We ran HSE06 on ordered CaMg<sub>5</sub>Al<sub>0.5</sub>InGa<sub>0.5</sub> (space group C2, monoclinic) (remark: doubtful: the cell and its end members may not have kept one structure) and found that its excess enthalpy over a mechanical mixture of C2/c CaMg<sub>5</sub>InGa and C2/c CaMg<sub>5</sub>AlIn is 1.313 meV per atom.